{"compound": "SnC", "space_group": "#156", "method": "HSE", "mean electron mass [electron masses]": 0.12}
{"compound": "As2S2Se", "space_group": "R-3m", "system": "-0.75% biaxial strain in the (0001) plane", "method": "DFT-LDA", "mean electron mass [electron masses]": 0.17}
{"compound": "monoclinic Cu2GeS3", "space_group": "Cc", "system": "-3% biaxial strain in the (100) plane", "method": "GGA-PBEsol", "remark": "doubtful: the gap is so narrow that the bands may be inverted", "mean electron mass [electron masses]": 0.09}
{"compound": "3R-MoSe2", "space_group": "R3m", "method": "GFN1-xTB (tight binding)", "remark": "doubtful: it relaxed to a cell whose proportions differ from the given one's by over 8%", "mean electron mass [electron masses]": 0.96, "experiment": "MoSe2 (P63/mmc): electron mass 0.8 m_e (monolayer)"}
{"compound": "Ag2GeS2Te", "space_group": "#44", "method": "MS1", "mean electron mass [electron masses]": 0.09}
{"compound": "OsO4", "space_group": "I-42m", "system": "at 4 GPa", "method": "rev-vdW-DF2", "remark": "doubtful: the result may have an error that comes from the set-up or the analysis", "mean electron mass [electron masses]": 1.55}
{"compound": "Pb2MnZnO2SeS", "space_group": "#156", "method": "r²SCAN", "mean electron mass [electron masses]": 0.35}
{"compound": "ordered Zn0.5Hg0.5S0.5Se0.5", "space_group": "#156", "system": "(10-10) biaxial strain, ε = -3%", "method": "vdW-DF-C09", "mean electron mass [electron masses]": 0.06}
{"compound": "ordered In0.25Al0.75As0.75Sb0.25", "space_group": "#38", "method": "mBJ", "mean electron mass [electron masses]": 0.13}
{"compound": "Mg2SnO4", "space_group": "#164", "method": "BLYP", "mean electron mass [electron masses]": 0.33}
{"compound": "AgGaS2", "space_group": "#156", "system": "ε_[11-20] = -1.5%, uniaxial", "method": "HISS", "remark": "doubtful: the cells may differ in a second way, such as a distortion that only some of them made, so their differences needn't come from the stated change", "mean electron mass [electron masses]": 0.53}
{"compound": "NaCaP", "space_group": "#216", "method": "GGA-PBEsol", "mean electron mass [electron masses]": 0.66}
{"compound": "ScAl6BN8", "space_group": "#156", "method": "r²SCAN", "mean electron mass [electron masses]": 1.21}
{"compound": "ScInTa2O8", "space_group": "#3", "method": "vdW-DF", "mean electron mass [electron masses]": 1.38}
{"compound": "ordered Mg0.2Hg0.4Zn0.4Se", "space_group": "#160", "method": "r²SCAN", "mean electron mass [electron masses]": 0.07}
{"compound": "Sb2SeS2", "system": "two-dimensional (2D) nanosheet, strained +3% along both in-plane axes", "method": "PBEsol+D3(BJ)", "mean electron mass [electron masses]": 0.24}
{"compound": "C2Cl4N3P", "space_group": "#63", "method": "r2SCAN+D3(BJ)", "remark": "doubtful", "mean electron mass [electron masses]": 4.40}
{"compound": "C6Cl3F3", "space_group": "C2/c", "method": "DFT-LDA", "mean electron mass [electron masses]": 0.76}
{"compound": "KSbF6", "space_group": "#225", "system": "uniaxial [001] strain of +1.5%, laterally clamped", "method": "DFT-LDA", "mean electron mass [electron masses]": 0.92}
{"compound": "ScY2GaN4", "space_group": "Cmmm", "method": "GGA-PBEsol", "mean electron mass [electron masses]": 0.22}
{"compound": "C4H4Cl2HgN2O", "space_group": "#14", "system": "P = 3 GPa", "method": "HSE06+D3", "mean electron mass [electron masses]": 1.58}
{"compound": "MgZnPbCrO6", "space_group": "R3", "method": "GGA-PBEsol", "remark": "doubtful", "mean electron mass [electron masses]": 2.04}
{"compound": "IrSbP", "space_group": "#14", "system": "(001) biaxial strain, ε = +0.8%", "method": "r²SCAN", "remark": "doubtful", "mean electron mass [electron masses]": 0.45}
{"compound": "Li3SeH", "space_group": "Pm-3m", "method": "GGA-PBEsol", "mean electron mass [electron masses]": 0.36}
{"compound": "CsHg2TlTe4", "space_group": "I222", "method": "GGA-PBEsol", "mean electron mass [electron masses]": 0.28}
{"compound": "Kr", "space_group": "#194", "method": "HSEsol", "mean electron mass [electron masses]": 0.52, "experiment": "Kr (solid, Fm-3m): electron mass 0.5 m_e (from Wannier series of methyl iodide impurity, impurity absorption spectra)"}
{"compound": "NaAlSiSe4", "space_group": "#82", "method": "r²SCAN", "remark": "doubtful", "mean electron mass [electron masses]": 1.49}
{"compound": "MgCu2SiSSe3", "space_group": "Cm", "system": "+0.8% biaxial strain in the (001) plane", "method": "HSE", "mean electron mass [electron masses]": 0.19}
{"compound": "gamma-MgH2", "space_group": "Pbcn", "system": "+1.6% uniaxial strain along [010]", "method": "r²SCAN", "mean electron mass [electron masses]": 0.53}
{"compound": "PbHfO3", "space_group": "Ima2", "system": "+4.5% shear strain between [001] and [010]", "method": "r²SCAN", "mean electron mass [electron masses]": 0.41}
{"compound": "MgBe3Se4", "space_group": "P-43m", "method": "r²SCAN", "mean electron mass [electron masses]": 0.40}
{"compound": "ordered AlP0.5As0.5", "space_group": "#31", "system": "ε_[010] = +2.4%, uniaxial", "method": "GGA-PBEsol", "mean electron mass [electron masses]": 0.32}